DFT results

| formula | space group | case | experimental value | theory | formation energy [eV per atom] |
|---|---|---|---|---|---|
| Sb3(AsN2)(N3)8 | P-1 | - | - | r2SCAN+rVV10 | 0.6 |
| Zn16Si16N31H | P1 | - | - | r2SCANh | -0.9 |
| chalcopyrite copper iron disulfide | - | - | formation enthalpy = -194.9 kJ/mol (chalcopyrite, 298 K) | r2SCAN meta-GGA | -0.5 |
| NaAcMg4Zn12N12 | P3 | - | - | HSEsol | -0.3 |
| Ni3SbAs | Amm2 | - | - | r2SCAN meta-GGA | -0.2 |
| Na3ScF6 | P21/c | - | - | r2SCAN+rVV10 | -3.5 |
| TiSi5N8 | Pm | - | - | r2SCAN meta-GGA | -1.3 |
| La2TaO5(OH) | P2_1/c | - | - | HSE06 hybrid DFT | -3.1 |
| ThHf2O6 | P-31m | - | - | r2SCAN meta-GGA | -3.8 |
| InAs2O6 | Cc | - | - | HSE06 hybrid DFT | -1.3 |
| Li3AlAs2 | Cmce | - | - | r2SCAN meta-GGA | -0.8 |
| LiAsTeO6 | P4_2nm | - | - | r2SCAN+rVV10 | -1.4 |
| Sc5BiSb4 | P6_3/mmc | - | - | r2SCAN+rVV10 | -1.1 |
| ordered Sr0.5Ca0.5HfO3 | P2_1/m | - | - | r2SCAN+rVV10 | -3.7 |
| DyCuO2 | P63/mmc | - | - | r2SCAN meta-GGA | -2.6 |
| Os4ZnAl6Si | P2_1 | - | - | r2SCAN meta-GGA | -0.5 |
| Ta3GaB | Cmcm | - | - | r2SCAN meta-GGA | -0.3 |
| Mg11InSe4S8 | P1 | - | - | r2SCANh | -1.5 |
| Ir10Cu2Au16Be12Cd2Al3 | C2/m | - | - | r2SCAN meta-GGA | -0.4 |
| TlMg4Te30O65 | R3 | spin polarisation off | - | r2SCAN meta-GGA | -1.2 |
| BaIrIn6 | P4/mmm | - | - | r2SCAN meta-GGA | -0.4 |
| BiSiAsO5 | P2_1 | - | - | r2SCAN meta-GGA | -1.9 |
| Cs2PtTe2 | Immm | - | - | r2SCAN+rVV10 | -1.0 |
| Hf2ZrOs3Ir3Al3 | P3m1 | - | - | r2SCAN meta-GGA | -0.9 |